First-principles data

| formula | space group | method | result |
|---|---|---|---|
| Sr$_5$Ca$_3$Mn$_5$Ti$_3$O$_{24}$ | P1 | r2SCAN+U | avg. Bader charge (Sr) 1.61 e; avg. Bader charge (Ca) 1.63 e; avg. Bader charge (Mn) 2.02 e; avg. Bader charge (Ti) 2.37 e; avg. Bader charge (O) -1.26 e |
| Ca₃U₂PuN₆ | C2/m, #12 | r²SCAN | avg. Bader charge (Ca) 1.44 e; avg. Bader charge (U) 2.20 e; avg. Bader charge (Pu) 1.80 e; avg. Bader charge (N) -1.76 e |
| NaSc(BH4)4 | Cmcm | r²SCAN | avg. Bader charge (Na) 0.91 e; avg. Bader charge (Sc) 1.95 e; avg. Bader charge (B) 1.75 e; avg. Bader charge (H) -0.62 e |
| La$_2$GeSe | P4/mmm | r2SCAN+rVV10 | avg. Bader charge (La) 1.56 e; avg. Bader charge (Ge) -1.71 e; avg. Bader charge (Se) -1.41 e |
| K$_3$LiCe$_3$S$_8$ | R$\bar{3}$m | r2SCAN+rVV10 | avg. Bader charge (K) 0.82 e; avg. Bader charge (Li) 0.91 e; avg. Bader charge (Ce) 1.96 e; avg. Bader charge (S) -1.16 e |
| C$_5$H$_{11}$F$_4$N$_2$P | P$\bar{1}$ | r2SCAN+rVV10 | avg. Bader charge (C) 0.43 e; avg. Bader charge (H) 0.01 e; avg. Bader charge (P) 3.62 e; avg. Bader charge (N) -1.28 e; avg. Bader charge (F) -0.83 e |
| In$_7$AlAs$_8$ | F$\bar{4}$3m | r2SCAN+rVV10 | avg. Bader charge (In) 0.84 e; avg. Bader charge (Al) 2.03 e; avg. Bader charge (As) -0.99 e |
| La2Pd5Sn | I4mm | r²SCAN | avg. Bader charge (La) 1.59 e; avg. Bader charge (Pd) -0.65 e; avg. Bader charge (Sn) 0.07 e |
| Mg$_8$Ni | I4/mmm | r²SCAN | avg. Bader charge (Ni) -5.48 e |
| C$_6$H$_{14}$Cl$_2$FeNO$_5$ | P$\bar{1}$ | r2SCAN+rVV10 | avg. Bader charge (N) -1.10 e; avg. Bader charge (H) 0.18 e; avg. Bader charge (Fe) 1.77 e; avg. Bader charge (C) 0.71 e; avg. Bader charge (O) -1.23 e; avg. Bader charge (Cl) -0.61 e |
| Ti$_4$MnIr$_5$ | P4/mmm | r²SCAN | avg. Bader charge (Ti) 1.58 e; avg. Bader charge (Mn) 0.88 e; avg. Bader charge (Ir) -1.44 e |
| Sc$_2$Hf$_2$Zr | Cmcm | r²SCAN | avg. Bader charge (Sc) 0.75 e; avg. Bader charge (Hf) -0.55 e; avg. Bader charge (Zr) -0.33 e |
| NaScGa$_2$Cl$_6$ | P2$_1$/c | r2SCAN+rVV10 | avg. Bader charge (Na) 0.89 e; avg. Bader charge (Sc) 2.02 e; avg. Bader charge (Ga) 0.77 e; avg. Bader charge (Cl) -0.74 e |
| Y$_2$CoNiGe$_4$ | Amm2 | r²SCAN | avg. Bader charge (Y) 1.71 e; avg. Bader charge (Co) -0.57 e; avg. Bader charge (Ni) -0.59 e; avg. Bader charge (Ge) -0.56 e |
| KNaTiBr$_6$ | P312 | r2SCAN+rVV10 | avg. Bader charge (K) 0.86 e; avg. Bader charge (Na) 0.87 e; avg. Bader charge (Ti) 1.97 e; avg. Bader charge (Br) -0.62 e |
| C4H7Al3FN2O12P3 | P-1 | r2SCAN+rVV10 | avg. Bader charge (Al) 2.61 e; avg. Bader charge (C) 0.56 e; avg. Bader charge (P) 3.93 e; avg. Bader charge (O) -1.63 e; avg. Bader charge (N) -1.34 e; avg. Bader charge (H) 0.19 e |
| Y₆IrI₁₀ | P1̄, #2 | r2SCAN+rVV10 | avg. Bader charge (Y) 1.76 e; avg. Bader charge (Ir) -3.30 e; avg. Bader charge (I) -0.73 e |
| Hf$_2$CuZn$_3$ | Fmmm | r²SCAN | avg. Bader charge (Hf) 1.41 e; avg. Bader charge (Cu) -0.83 e; avg. Bader charge (Zn) -0.66 e |
| EuBi$_3$O$_4$Cl$_3$ | I4mm | r2SCAN+rVV10 | avg. Bader charge (Eu) 1.78 e; avg. Bader charge (Bi) 1.84 e; avg. Bader charge (O) -1.26 e; avg. Bader charge (Cl) -0.75 e |
| Ba$_2$Cu$_2$Cd$_2$S$_5$ | C2/m | r²SCAN | avg. Bader charge (Ba) 1.49 e; avg. Bader charge (Cu) 0.40 e; avg. Bader charge (Cd) 0.91 e; avg. Bader charge (S) -1.12 e |
| Zr$_4$SbAs$_2$P | P$\bar{6}$m2 | r²SCAN | avg. Bader charge (Zr) 1.61 e; avg. Bader charge (Sb) -1.31 e; avg. Bader charge (As) -1.75 e; avg. Bader charge (P) -1.63 e |
| Y$_2$Fe$_3$Al | P6$_3$/mmc | r²SCAN | avg. Bader charge (Y) 1.40 e; avg. Bader charge (Fe) -0.88 e; avg. Bader charge (Al) -0.15 e |
| C$_{12}$H$_{18}$N$_4$Se$_2$ | C2/c | r2SCAN+rVV10 | avg. Bader charge (C) 0.37 e; avg. Bader charge (H) 0.07 e; avg. Bader charge (N) -1.32 e; avg. Bader charge (Se) -0.23 e |
| WAl14 | P42/mnm | r²SCAN | avg. Bader charge (W) -4.27 e; avg. Bader charge (Al) 0.31 e |
| PbInBr$_2$Cl | Cmcm | r2SCAN+rVV10 | avg. Bader charge (Pb) 1.24 e; avg. Bader charge (In) 0.78 e; avg. Bader charge (Br) -0.65 e; avg. Bader charge (Cl) -0.71 e |
| C$_{22}$H$_{26}$F$_4$I$_2$N$_4$O$_2$ | P$\bar{1}$ | r2SCAN+rVV10 | avg. Bader charge (C) 0.38 e; avg. Bader charge (H) 0.07 e; avg. Bader charge (O) -1.26 e; avg. Bader charge (N) -1.31 e; avg. Bader charge (I) 0.17 e; avg. Bader charge (F) -0.68 e |
| PtIrO$_4$ | P2/m | r²SCAN | avg. Bader charge (Pt) 1.69 e; avg. Bader charge (Ir) 1.88 e; avg. Bader charge (O) -0.89 e |
| GdNi$_4$P$_2$ | P4$_2$/mnm | r²SCAN | avg. Bader charge (Gd) 1.58 e; avg. Bader charge (Ni) 0.01 e; avg. Bader charge (P) -0.81 e |
| NaEuPt2P2 | P63/mmc | r²SCAN | avg. Bader charge (Na) 0.85 e; avg. Bader charge (Eu) 1.49 e; avg. Bader charge (Pt) -0.76 e; avg. Bader charge (P) -0.41 e |
| Ag$_4$Zn$_5$Ga | P4/mmm | r²SCAN | avg. Bader charge (Ag) -0.24 e; avg. Bader charge (Zn) 0.22 e; avg. Bader charge (Ga) -0.12 e |
| PtSc6Se3S2 | C2/m | r²SCAN | avg. Bader charge (Pt) -2.22 e; avg. Bader charge (Sc) 1.64 e; avg. Bader charge (Se) -1.45 e; avg. Bader charge (S) -1.63 e |
| AcSbOSe2 | P4/nmm | r2SCAN+rVV10 | avg. Bader charge (Ac) 2.17 e; avg. Bader charge (Sb) 1.00 e; avg. Bader charge (O) -1.43 e; avg. Bader charge (Se) -0.87 e |